First-principles data

crystal & symmetry & case & functional & remark & 0/-2 charge-state transition energy at the dislocation core, referenced to the bulk valence band edge [eV] \\
\hline
AlAs & F-43m & interstitial Zn at the As core of the 90° Shockley partial, Burgers vector 1/6⟨112⟩, line along ⟨110⟩, glide plane (111), core structure: glide set, with the double-period reconstruction, one defect per 16.1 Å of line & HSE06 on r2SCAN geometries & not checked against measurements; includes the potential of a charged line, which depends on the cell & 0.82 \\